First-principles data

## tetragonal calcium titanium oxide, +1.5% uniaxial strain along [100]
DFT-PBE results
c: 7.801 Å
crystal density: 3.911 g/cm3
average distance from each atom to its closest neighbor: 2.057 Å
shortest center-to-vertex distance in the Ti coordination polyhedron: 1.950 Å
longest Ti bond length in the first coordination shell: 1.979 Å
average transverse strain: -0.350 %
measured: unstrained CaTiO3 (Pnma): density 4.1 g/cm³ (293 K); unstrained CaTiO3 (tetragonal I4/mcm): a = 5.498, c = 7.783 Å (high-temperature phase, above 1498 K transition)

## YCoO$_{3}$ (yttrium cobaltite) in P4mm, #99, at 6 GPa
DFT-PBEsol results
theoretical band-gap energy: 0.00 eV

## Sn$_{2}$GeSiO$_{8}$ in I$\bar{4}$, #82, +1.5% biaxial strain in the (100) plane, other dimensions held
rigid-ion Morse (force field) results
strain energy: 4.287 meV atom⁻¹
average in-plane stress (σ$_{xx}$ + σ$_{yy}$)/2 (tensile > 0): 4.267 GPa

## GaIn$_{2}$ScN$_{4}$ in P3m1, #156, -2.4% biaxial strain in the (0001) plane
GLLB-SC results
hole effective mass (harmonic mean over directions): 0.708 m_0

## Bi$_{2}$CuMgSr in P3m1, #156
DFT (LDA) results
density of states within about 0.2 eV of the Fermi energy: 0.445 states/eV per atom

## ThSbTe in P4/nmm, +1% biaxial strain in the (001) plane
DFT-r2SCAN results
volume per atom: 30.6 Å3/atom

## In$_{3}$GaSc$_{2}$N$_{6}$ in Cm, #8
PET-MAD-S 1.6+D3(BJ) (machine-learned potential) results
K$_{0}$: 205 GPa

## Ga$_{2}$CuAgSe$_{4}$ in I$\bar{4}$, #82, at 3 GPa
DFT-PBEsol results
theoretical band-gap energy: 0.23 eV

## Fe$_{2}$CrHf in P4/mmm, #123
DFT-PBEsol results
volume per atom: 12.7 Å3/atom

## Al$_{3}$ScO$_{6}$ in R3, #146
DFT-HSE06 results
theoretical direct band gap: 7.197 eV

## Mg$_{3}$CdS$_{3}$Te in P3m1, #156
DFT-PBEsol results
crystal density: 3.331 g/cm3
average distance from each atom to its closest neighbor: 2.500 Å
a-axis lattice constant: 4.172 Å
c: 13.53 Å
mean distance between the magnesium site and the 4 closest atoms: 2.561 Å

## SnZrSe$_{4}$, isolated sheet, +0.75% biaxial strain in its plane
PET-MAD-S 1.6 (machine-learned potential) results
strain energy: 1.128 meV atom⁻¹
average in-plane stress (tensile positive): 0.557 N/m

## h-boron nitride in P6$_{3}$/mmc, #194, +0.8% uniaxial strain along [11-20]
DFT (LDA) results
strain energy: 1.430 meV atom⁻¹
uniaxial stress σ (positive in tension): 6.839 GPa

## VScSr$_{3}$O$_{6}$ in C2/c, #15
PBE+U results
volume per atom: 14.1 Å3/atom

## V$_{2}$ZnSe$_{4}$ in Fd$\bar{3}$m, #227
MACE-MPA-0 (machine-learned potential) results
heat of formation: -0.66 eV per atom

## MgCd3S2Se2 in P3m1
PET-OMAD-S (machine-learned potential) results
remark: without LO-TO splitting
top zone-centre optical mode: 306 cm-1